Computed values

TiHfS₂Se₂ (space group P2/m, monoclinic), freestanding sheet, 1-layer | rev-vdW-DF2 | work function: 5.69 eV
HfZn₂O₄ (space group Imma, orthorhombic), B on the Zn site (4-fold site), 1 out of 8 | DFT (r2SCAN) | theoretical max. energy gap near EF: 1.916 eV | theoretical energy gap between occupied and unoccupied states: 0.000 eV